Within DFT (r2SCAN), Y2Sc2Ge2C [I4/mmm] is found to have a nearest-neighbour bond length d(Sc–C) of 2.20 angstrom, a nearest-neighbour bond length d(Y–C) of 2.49 angstrom and a nearest-neighbour bond length d(Sc–Ge) of 2.98 angstrom.
Ca2ReN3 [C2/c, No. 15] was studied in DFT (r2SCAN), where its nearest-neighbour bond length d(Re–N) equals 1.84 angstrom and its nearest-neighbour bond length d(Ca–N) equals 2.41 angstrom.
BiAuOSe [P21] was studied in DFT (r2SCAN), where its nearest-neighbour bond length d(Bi–O) equals 2.23 angstrom and its nearest-neighbour bond length d(Au–Se) equals 2.40 angstrom.
Within DFT (r2SCAN), Zr3ZnC [Cmcm, No. 63] is found to have a nearest-neighbour bond length d(Zr–C) of 2.29 angstrom and a nearest-neighbour bond length d(Zr–Zn) of 2.83 angstrom.
Within DFT (r2SCAN), Sc4Pd3 [R-3m, No. 166] is found to have a nearest-neighbour bond length d(Sc–Pd) of 2.79 angstrom.
Within DFT (r2SCAN), Ba2Zn3Al [Fmmm] is found to have a nearest-neighbour bond length d(Zn–Al) of 2.55 angstrom and a nearest-neighbour bond length d(Ba–Zn) of 3.53 angstrom.
SrRu4P3 [P4/mmm, No. 123] was studied in DFT (r2SCAN), where its nearest-neighbour bond length d(Ru–P) equals 2.28 angstrom and its nearest-neighbour bond length d(Sr–P) equals 3.29 angstrom.
CsCuSbSe3 [P21/m, No. 11] was studied in r²SCAN+rVV10, where its nearest-neighbour bond length d(Cu–Se) equals 2.41 angstrom, its nearest-neighbour bond length d(Sb–Se) equals 2.80 angstrom and its nearest-neighbour bond length d(Cs–Se) equals 3.58 angstrom.
K4AtO5 [I4] was studied in DFT (r2SCAN), where its nearest-neighbour bond length d(At–O) equals 1.95 angstrom and its nearest-neighbour bond length d(K–O) equals 2.67 angstrom.
Within r²SCAN+rVV10, Gd(SH)2Br [P21/m, No. 11] is found to have a nearest-neighbour bond length d(H–S) of 1.35 angstrom, a nearest-neighbour bond length d(H–Br) of 2.77 angstrom and a nearest-neighbour bond length d(Gd–S) of 2.83 angstrom.
Within DFT (r2SCAN), SrRh2 [P63/mmc] is found to have a nearest-neighbour Rh–Rh distance of 2.69 angstrom and a nearest-neighbour bond length d(Sr–Rh) of 3.16 angstrom.
Within DFT (r2SCAN), Hf4CoSi [I422] is found to have a nearest-neighbour bond length d(Co–Si) of 2.67 angstrom and a nearest-neighbour bond length d(Hf–Co) of 2.75 angstrom.
Sc4SeBr6 [Pbam, No. 55] was studied in r²SCAN+rVV10, where its nearest-neighbour bond length d(Sc–Se) equals 2.54 angstrom and its nearest-neighbour bond length d(Sc–Br) equals 2.73 angstrom.
Within DFT (r2SCAN), MnRh4CuIn2 [P4/mmm, No. 123] is found to have a nearest-neighbour bond length d(Rh–Cu) of 2.68 angstrom, a nearest-neighbour bond length d(Rh–In) of 2.68 angstrom and a nearest-neighbour bond length d(Mn–Rh) of 2.69 angstrom.
Within DFT (r2SCAN), Cr2AlB2 [P4/mbm, No. 127] is found to have a nearest-neighbour B–B distance of 1.78 angstrom, a nearest-neighbour bond length d(Cr–B) of 2.18 angstrom and a nearest-neighbour bond length d(Al–B) of 2.24 angstrom.
Within DFT (r2SCAN), Ba2Sc2Mg15 [R-3m] is found to have a nearest-neighbour Sc–Sc distance of 3.00 angstrom, a nearest-neighbour Mg–Mg distance of 3.04 angstrom and a nearest-neighbour bond length d(Ba–Sc) of 3.77 angstrom.
Within DFT (r2SCAN), Ca3Mg4Pd4 [Immm, No. 71] is found to have a nearest-neighbour bond length d(Mg–Pd) of 2.68 angstrom and a nearest-neighbour bond length d(Ca–Pd) of 3.04 angstrom.
Within r²SCAN+rVV10, Rb3Ce2CdS6 [C2/m, No. 12] is found to have a nearest-neighbour bond length d(Ce–S) of 2.79 angstrom, a nearest-neighbour bond length d(Cd–S) of 2.80 angstrom and a nearest-neighbour bond length d(Rb–S) of 3.30 angstrom.
Within r²SCAN+rVV10, Bi4HgSeS6 [C2/m, No. 12] is found to have a nearest-neighbour bond length d(Hg–S) of 2.40 angstrom, a nearest-neighbour bond length d(Bi–S) of 2.61 angstrom and a nearest-neighbour bond length d(Bi–Se) of 2.94 angstrom.
BaMgAl [Pnma, No. 62] was studied in DFT (r2SCAN), where its nearest-neighbour bond length d(Mg–Al) equals 2.97 angstrom and its nearest-neighbour bond length d(Ba–Mg) equals 3.54 angstrom.
La4AgIn [P4/mmm, No. 123] was studied in DFT (r2SCAN), where its nearest-neighbour bond length d(La–Ag) equals 3.32 angstrom and its nearest-neighbour bond length d(La–In) equals 3.39 angstrom.
NiPd2Pt3 [C2/c, No. 15] was studied in DFT (r2SCAN), where its nearest-neighbour bond length d(Ni–Pd) equals 2.68 angstrom, its nearest-neighbour bond length d(Pd–Pt) equals 2.68 angstrom and its nearest-neighbour bond length d(Ni–Pt) equals 2.69 angstrom.
Within r²SCAN+rVV10, K3TaTeSe3 [R3m, No. 160] is found to have a nearest-neighbour bond length d(Ta–Se) of 2.39 angstrom, a nearest-neighbour bond length d(Ta–Te) of 2.68 angstrom and a nearest-neighbour bond length d(K–Se) of 3.31 angstrom.
Fr2Se2 [Immm, No. 71] was studied in r²SCAN+rVV10, where its nearest-neighbour Se–Se distance equals 2.39 angstrom and its nearest-neighbour bond length d(Fr–Se) equals 3.68 angstrom.
Within DFT (r2SCAN), La8Ag2Sn [C2/m, No. 12] is found to have a nearest-neighbour bond length d(La–Ag) of 3.01 angstrom and a nearest-neighbour bond length d(La–Sn) of 3.40 angstrom.
FeZn6 [Fm-3m] was studied in DFT (r2SCAN), where its nearest-neighbour bond length d(Fe–Zn) equals 2.62 angstrom.
Tb2Te3 [Fddd, No. 70] was studied in r²SCAN+rVV10, where its nearest-neighbour bond length d(Tb–Te) equals 3.06 angstrom.
Ba3Ag2Al7 [R-3m, No. 166] was studied in DFT (r2SCAN), where its nearest-neighbour bond length d(Ag–Al) equals 2.74 angstrom, its nearest-neighbour Al–Al distance equals 2.91 angstrom, its nearest-neighbour bond length d(Ba–Ag) equals 3.43 angstrom and its nearest-neighbour bond length d(Ba–Al) equals 3.48 angstrom.
Within DFT (r2SCAN), Mg30CdZnO32 [P4/mmm, No. 123] is found to have a nearest-neighbour bond length d(Mg–O) of 2.00 angstrom, a nearest-neighbour bond length d(Zn–O) of 2.12 angstrom and a nearest-neighbour bond length d(Cd–O) of 2.23 angstrom.
PbBiO2I [Cmcm] was studied in DFT (r2SCAN), where its nearest-neighbour bond length d(Bi–O) equals 2.25 angstrom, its nearest-neighbour bond length d(Pb–O) equals 2.47 angstrom and its nearest-neighbour bond length d(Pb–I) equals 3.55 angstrom.
Na2LiBN2 [C2/m, No. 12] was studied in DFT (r2SCAN), where its nearest-neighbour bond length d(B–N) equals 1.34 angstrom, its nearest-neighbour bond length d(Li–N) equals 2.16 angstrom and its nearest-neighbour bond length d(Na–N) equals 2.39 angstrom.
Within r²SCAN+rVV10, UOI [C2/m] is found to have a nearest-neighbour bond length d(U–O) of 2.33 angstrom and a nearest-neighbour bond length d(U–I) of 3.15 angstrom.